Calculations on the reaction Co(CH3CH(CH3)NC(CH2)NCH(CH3)CH3)* → Co* + CH3CH(CH3)NC(CH2)NCH(CH3)CH3* on Co/Si-terminated CoSi2(110) with harmonic transition-state theory on rev-vdW-DF2 (remark: this method missed its lab check on barriers; the saddle has no imaginary mode on a rigid slab; the barrier may be too low, as DFT didn't follow the whole path) yield a log10 k$_{fwd}$ (s⁻¹) at 200 °C of 4.3, a log10 k$_{fwd}$ (s⁻¹) at 300 °C of 5.9, a log10 k$_{fwd}$ (s⁻¹) at 400 °C of 7.0 and a log10(k$_{rev}$/s⁻¹) at 300 °C, per site at unit coverages of 1.4. Calculations on hexagonal HfB$_2$ (P6/mmm) (structure type AlB$_2$, shear plane (10$\bar{1}$0), shear direction [$\bar{1}$2$\bar{1}$0], other σ$_{ij}$ = 0) with DFT (r2SCAN) yield a ΔV/V$_0$ at shear strain γ = 19.9% of 3.6 %, a ΔV/V$_0$ at shear strain γ = 21% of 4.1 %, a ΔV/V$_0$ at shear strain γ = 21.9% of 4.6 %, a ΔV/V$_0$ at shear strain γ = 22.8% of 5.2 % and a ΔV/V$_0$ at shear strain γ = 24.5% of 6.6 %. Calculations on an N dangling bond (backed by two Si) with added H near the interface of Si$_3$N$_4$ on the polar faces of GaN (a-Si$_3$N$_4$/GaN(0001) Ga-face, interface 1, 2.7 Å into the a-Si$_3$N$_4$) with DFT (r2SCAN) (remark: one site in one model; a lower structure may be missing; not checked against measurements) yield a H dissociation energy to an interstitial site 1.8 Å into a-Si$_3$N$_4$, midgap E$_F$ of GaN (positive if bound) of 0.30 eV and a binding energy of H relative to an interstitial H 1.8 Å into the amorphous Si$_3$N$_4$, E$_F$ at the conduction-band minimum of GaN (positive = bound) of 0.30 eV. Calculations on a single Cl adatom on a MoSe$_2$ monolayer with transition-state theory on rev-vdW-DF2 with r2SCAN+rVV10's prefactor (remark: the same calculation in r2SCAN+rVV10 missed its lab check on barriers) yield a surface-diffusion hop rate per path, lowest-barrier direction, 25 °C of 8.3e+09 s⁻¹ and a surface-diffusion hop rate per path, lowest-barrier direction, 100 °C of 2.1e+10 s⁻¹. With HISS, we obtain for a Ga vacancy near the interface of pseudomorphic Al0.25Ga0.75N on GaN(0001) (6.2 Å into the GaN from interface 1, the Ga face, (0001), of GaN against Al0.25Ga0.75N, at a site bonded to 4 N) (remark: one site in one model; a broken-symmetry spin state; the same calculation in HSE06 missed its lab check) an effective correlation energy U_eff at charge state 0 of 0.39 eV. With HISS, we obtain for W on Hf's site next to a vacancy of Hf in monoclinic HfO2 (P21/c) (net spin 2 μB at charge +2 and 1 μB at charge +1) (remark: the same atoms are lower as another defect; the pair isn't bound at some charges; such values missed their lab check) a photoluminescence linewidth at 0 K for recombination of a conduction-band electron with the defect in charge state +2 of 0.60 eV. Calculations on a Sb substitutional on Mg in MgAl$_2$O$_4$ spinel (Fd$\bar{3}$m) (atoms exchanged with reservoirs of the pure elements) with r2SCAN with HSE06 band edges (remark: not checked against measurements) yield a defect formation energy E^f for a mid-gap Fermi level of 6.80 eV and an equilibrium charge state for a mid-gap Fermi level of 1 e. With HSE06 on r2SCAN+rVV10 geometries, we obtain for a superlattice of alternating rutile TiO$_2$ and SnO$_2$ layers in the (100) orientation (alternating layers 7 and 1 cation planes thick, mechanically free) (remark: not checked against measurements; the rutile cell can't hold a distortion that may lower it) an excess energy over the rutile end members, 0.875 TiO$_2$ + 0.125 SnO$_2$ of 29.9 meV per formula unit. Calculations on O in an interstitial position in tetragonal Ti$_2$CN (I4$_1$/amd) (most stable site, O takes a site of N and pushes that atom out, O next to 6 Ti and 1 C, one N atom moved from its own site to a site of C, host C displaced off the lattice sites) with DFT (r2SCAN) yield a smallest ħω of the three localized O modes in a rigid host lattice of 44 meV, a ħω_2 of O in the frozen host (ω$_1$ ≤ ω$_2$ ≤ ω$_3$) of 47 meV and an energy of the highest of the three local vibrational modes of O in a frozen host lattice of 57 meV. With ωB97X-D3(BJ), we obtain for the RhCl₃·CH₃C(O)OH adduct preceding gas-phase protolysis to Rh(CH₃C(O)O)Cl₂ and HCl (multiplicity = 1) a Hirshfeld group charge Q of the atoms originating from the first reactant of -0.15 e. Calculations on an O atom (bonded to 2 In and 1 Ga; 3.91 Å from the defect) at an O vacancy holding two H (charge +2; as one H on metal and a hydroxyl; the missing O was bonded to 1 In, 1 Ga and 2 Zn; nearest metals Zn at 2.0 Å, Zn at 2.0 Å, In at 2.2 Å, Ga at 2.4 Å and Zn at 3.4 Å) in a-In–Ga–Zn–O with cation ratio In:Ga:Zn = 1:1:2 with LAK on r2SCAN geometries (remark: such values missed their lab check; a learned potential made the glass) yield a NQCC C_Q for ¹⁷O of 5.28 MHz. Calculations on OOH on CH$_2$CHCH$_2$-precovered Ru(0001) (2.9 CH$_2$CHCH$_2$/nm²) (surface cell area 1.02 nm²) with optB88-vdW//rev-vdW-DF2 (remark: the same calculation in rev-vdW-DF2 missed its lab check on clean surfaces; an adsorbed state may be short-lived; a bond is so stretched that an adsorbate may be little more than its pieces; includes a transfer of charge that depends on the cell, and is probably overstated) yield a change in adsorbate binding energy from the clean surface (positive = weakened, negative = strengthened) of 0.33 eV. With r2SCAN+rVV10, we obtain for a free-standing (011) slab of polar orthorhombic (Pca21) ZrO$_2$ with 8 cation layers (polar c axis, 1 O replaced by N on the positive surface and 1 by F on the negative surface per 38 Å² cell) (remark: not checked against measurements) a surface stress f$_{xx}$ (x along the 5.27 Å cell edge, tensile > 0) of -0.32 N/m, a tension-positive surface stress at right angles to the cell's 5.27 Å side of 4.00 N/m and a shear surface stress abs(f$_{12}$) (axis 1 along the 5.27 Å lattice vector) of 0.17 N/m. Calculations on W in an interstitial position in GaN (charge +2, spin 1, about Cs symmetry, nucleus: Ga with 4 N at 1.92 to 1.97 Å, 3.29 Å from the atom with the most spin, mean of 2 alike) with hybrid DFT (HSE06) (remark: the isotropic part lacks core polarization) yield a ⁶⁹Ga A-tensor eigenvalue of least magnitude of 14.5 MHz, a middle principal value of A(⁶⁹Ga) by magnitude of 15.5 MHz and a largest-magnitude principal value of the ⁶⁹Ga hyperfine tensor of 18.1 MHz. Calculations on Cd on Y's site in rhombohedral YOF (R-3m) with r2SCAN with HSE06 band edges (remark: the carriers may be the host's own; a charge may not be stable; the host's gap may be too narrow; this method missed its lab check) yield an ε(-3/-1) − E$_v$ of 6.12 eV and an E$_c$ − ε(-3/-1) of 0.52 eV. With DFT (r2SCAN), we obtain for a Ga atom (bonded to 4 O; 3.90 Å from the defect) at an O vacancy holding one H (charge -1; as H on metal; the missing O was bonded to 1 Ga and 2 Zn; nearest metals Zn at 1.3 Å, Zn at 2.0 Å, Ga at 2.7 Å, Ga at 3.2 Å and Ga at 3.4 Å) in amorphous Ga-Zn oxide (Ga:Zn = 1:2) (remark: not checked against measurements; a learned potential made the glass; metals trap two of the electrons, and in HSE06 such forms are almost never as stable as charge +1; without the cell's charged background, about 0.2 eV higher per unit of positive charge; with the core hole its sign may differ) a Ga 1s binding energy shift without final-state effects, relative to the Ga average in the defect-free film of -0.16 eV and an initial-state Ga 1s core-level binding energy shift relative to the same atom in the defect-free structure of 0.08 eV. With rev-vdW-DF2, we obtain for the reaction CF2C(O)CC(CF3)O* → CF2C(O)CC(CF2)O* + F* on Al/Cu-terminated η2-CuAl(001) (axes b < c < a) (remark: this method missed its lab check) an activation barrier relative to the adsorbed reactant of 0.43 eV. With DFT (r2SCAN), we obtain for Al occupying Si sites at the (211) twin boundary of C11b WSi$_2$ (most compressed Si substitutional site, solute coverage 1/0.85 nm⁻²) (remark: not checked against measurements) an impurity segregation energy with respect to a substitutional lattice site in bulk WSi$_2$ (negative if bound) of 0.38 eV. With hybrid DFT (HSE06), we obtain for Ge on La's site next to Si on La's site in hexagonal La2O3 (P-3m1) (charge -1, spin 1/2, about C1 symmetry, nucleus: O with 1 Ge at 1.91 Å and 3 La at 2.42 to 2.50 Å, 1.91 Å from the atom with the most spin) (remark: this charge is never the stable one) a ¹⁷O A$_{iso}$ of -4.52 MHz, an anisotropic part b of the ¹⁷O hyperfine interaction (A∥ = a$_{iso}$ + 2b) of -7.63 MHz, a ¹⁷O NQCC of -3.06 MHz, a quadrupolar asymmetry parameter η$_Q$ of 0.23, a spin-up minus spin-down electron count in the atom's Voronoi cell of 0.057 electrons and a PAW-sphere s spin population of the atom of 0.001 electrons. Calculations on the aqueous cleavage of the Si-Si bond of SiF$_3$-SiH$_2$PH$_2$ (a cluster model of phosphorus-doped silicon) by HF$_2$⁻ (with 3 extra explicit water molecules and 1 M etchant, via an associative route) with r2SCAN-D4/SMD//B3LYP-D4 (remark: this method missed its lab check) yield a ΔG‡(25 °C, largest rise from reactants or any earlier minimum) of 48.8 kJ mol⁻¹ and a log10 k (Eyring, per bond, k in s⁻¹, 25 °C, 1 M etchant) of 4.2. With optB88-vdW//rev-vdW-DF2, we obtain for the reaction AlCpI* → Al(Cp)* + I* on Al-terminated Ni2Al3(10-11) (remark: the same calculation in rev-vdW-DF2 missed its lab check) an activation barrier relative to the adsorbed reactant of 0.11 eV. With hybrid DFT (HSE06), we obtain for N_O defect near the interface between amorphous HfO$_2$ and the amorphous InGa$_3$Zn$_2$O$_8$ beneath it (5.5 Å from interface 1 in a-HfO$_2$, coordinated by 4 Hf) (remark: one site in one model) a net spin polarization N↑ − N↓ in charge state -1 of 0.00 μB, a N–Hf bond length, the shortest bond of the N atom, in charge state -1 of 1.998 angstrom and an intrinsic atomic orbital (IAO) partial charge of N in charge state -1 of -0.91 e. With r2SCAN with a full core hole, we obtain for an O atom (neighbours Ga at 1.98 Å (which has 4 O), Ga at 2.08 Å (5 O), In at 2.24 Å (5 O), In at 2.29 Å (5 O); 2.19 Å from the defect) at an O vacancy (charge +2; the missing O was bonded to 2 In and 1 Ga; nearest metals In at 2.3 Å, Ga at 2.3 Å, In at 2.4 Å, Ga at 3.2 Å and In at 3.4 Å) in In-Ga-O in the amorphous phase (In:Ga at. ratio 3:1) (broadening width 1 eV, energies corrected to reproduce the experimental peak in ZnO) (remark: such values missed their lab check; a learned potential made the glass; includes a lasting rearrangement of the glass) a X-ray absorption onset E$_{onset}$ at the O K edge (0.25 Mb criterion) of 531.68 eV, an E$_{centroid}$ (O K-edge XAS, 528–548 eV) of 538.26 eV, an oxygen K-edge absorption peak energy (1st of 3 peaks) of 533.7 eV, an O K-edge absorption peak energy (2nd of 3 peaks) of 536.3 eV and an O K-edge absorption peak energy (3rd of 3 peaks) of 539.3 eV. Calculations on gaseous PMe2(OiPr) (name: isopropoxydimethylphosphine) with binary-encounter-Bethe (BEB) theory on G0W0 levels//ωB97X-D3(BJ) (remark: not checked against measurements) yield a total cross section for ionization by electron impact at 70 eV of 20.7 Å², a total cross section for ionization by electron impact at 100 eV of 20.0 Å², a total cross section for ionization by electron impact at 200 eV of 15.8 Å², a total cross section for ionization by electron impact at 500 eV of 9.18 Å² and a total cross section for ionization by electron impact at 1000 eV of 5.55 Å². With DFT (r2SCAN), we obtain for a free-standing 1.3 nm thick (110) film of Al3Sc (Pm-3m) (9 atomic layers, both faces Al-terminated, with 4.2 O atoms/nm² adsorbed in an ordered layer on the top face, 300 K, current along [001]) (remark: not checked against measurements) a Sharvin conductance per unit width with E$_F$ shifted by -0.2 eV of 8.39 G₀/nm, a Sharvin conductance per unit width with E$_F$ shifted by -0.1 eV of 8.47 G₀/nm, a Sharvin conductance per unit width with E$_F$ shifted by +0.1 eV of 6.76 G₀/nm and a Sharvin conductance per unit width with E$_F$ shifted by +0.2 eV of 6.50 G₀/nm. Calculations on Pd_4 supported on non-terminated Si(100) with a p(2×2) buckled-dimer structure (putative global minimum, unreacted with the surface) with HSE06+D3(BJ)//r2SCAN+rVV10 (remark: the same calculation in r2SCAN+rVV10 missed its lab check; an atom lies within the surface; includes the cost of raising sunken adatoms to the surface; the intact adatom is only metastable; rests on an intact structure that is metastable against reacting with the surface; the flat form isn't level) yield an energy gain per atom on clustering of isolated adatoms (positive if clustering is favorable) of 0.10 eV. Calculations on INT2 for Si–O bond cleavage in SiF$_3$-OSi(OH)$_3$ (SiO$_2$ cluster model) by aqueous OH⁻ (6 further explicit waters, etchant at 1 mol/L, associative path; at this point: adduct) with ωB97M-V/SMD//B3LYP-D4 yield a Wiberg bond order between the central Si and the leaving O of 0.68, a net atomic charge of the silicon centre from intrinsic atomic orbitals of 1.99 e and an IAO charge on the leaving O of -1.03 e. With DFT (r2SCAN), we obtain for the vacancy-H pair (V$_{\mathrm{O}}$–H$_{\mathrm{i}}$) in zircon (ZrSiO$_4$) (q = -3) (remark: such values missed their lab check; the frozen core may make Si's shifts 10 to 20% too large) a Si 2p initial-state CLS (binding-energy scale, perfect-crystal reference) of one atom at a distance of 1.4 Å from the defect centre of -2.03 eV and a Si 2p initial-state CLS (binding-energy scale, perfect-crystal reference) of one atom at a distance of 3.1 Å from the defect centre of -0.67 eV. Calculations on the band of the bend of CH bonded to two C (the 5th highest in wavenumber of 8 such; 2 modes per cell) at the reacting site after the step aniline → NHPh* + H* (aniline dissociates at a bond to H) on bare (111)-oriented Cu (cell area 0.9 nm²) with r2SCAN+rVV10 (remark: not checked against measurements; the product may have lower forms) yield an IR band intensity per simulation cell (electric field along the surface normal) of 0.1 km/mol. With harmonic transition-state theory on r2SCAN+rVV10//rev-vdW-DF2, we obtain for the reaction Ni(acac)2* → Ni(CH3C(O)CHC(CH2)O)(acac)* + H* on Ni/Si-terminated NiSi(111) precovered with 5.2 Cl per nm² (1.54 nm² cell, acac: acetylacetonate) (remark: the same calculation in rev-vdW-DF2 missed its lab check on clean surfaces' barriers; the layer rearranges into a higher form than its reference, and a lower one may exist; the search may have missed a lower arrangement of the layer; may be too fast, as any rise to the separated fragments isn't counted) a log10 k$_{fwd}$ (s⁻¹) at 200 °C of -0.5, a log10 k$_{fwd}$ (s⁻¹) at 300 °C of 1.8 and a log10 k$_{fwd}$ (s⁻¹) at 400 °C of 3.4. Calculations on substitutional Se on the Ge site at a perfect screw dislocation in cubic Ge (Fd$\bar{3}$m) (Burgers vector 1/2⟨110⟩, line along ⟨110⟩, core structure: glide set, reconstructed with a double period, one defect per 16.1 Å of line) with DFT (r2SCAN) (remark: not checked against measurements) yield a (+2/+1) transition level above the bulk valence band maximum for the defect in bulk material of 0.10 eV. Calculations on a surface O atom (bonded to H and 2 Zn; donating an H bond to O; 0.1 Å above the adsorbate-free surface's top heavy atom) beside the adsorbed product of the step O-Ga(NMe2)2* + H2O → O-Ga(NMe2)(OH)* + HNMe2 (earlier: Ga(NMe2)3 monomer binds at O-H and loses NMe2 as HNMe2) on hydroxylated w-ZnO(0001) with a bridging OH coverage of 5.6 nm⁻² (adsorbate coverage of 0.92 per nm²) with PBEsol ΔSCF on r2SCAN+rVV10 geometries (remark: its lab check passed, but had no case like this; the slab has an unscreened polarization field; the slab's own field lowers the top's lines by roughly 0.2 eV against the substrate's; the product may have lower forms) yield an O 1s binding energy (referenced to the vacuum level of the adsorbate-free surface, calibrated to one measured line) of 533.62 eV and an O 1s BE shift from the substrate signal of 0.10 eV.